Simulation summary

According to HSE06 hybrid DFT, Co10InRh3Ni2 [Pm] (remark: doubtful: it includes the strain energy of another functional's geometry) has an excess enthalpy over a mechanical mixture of R3m Co5In2Ni and R3m Co5Rh2Ni of -73.60 meV per atom.